DFT results

| Compound | Case | Functional | Remark | E_seg vs. substitutional solute in bulk Mo (E_seg < 0: segregation favored) [eV] |
|---|---|---|---|---|
| Mo Σ7 (321)[-111] symmetric tilt GB (bcc) containing Mg | Mo-site substitution at the site of greatest compression, GB area per solute 0.93 nm² | DFT (r2SCAN) | this method missed its lab check | -0.12 |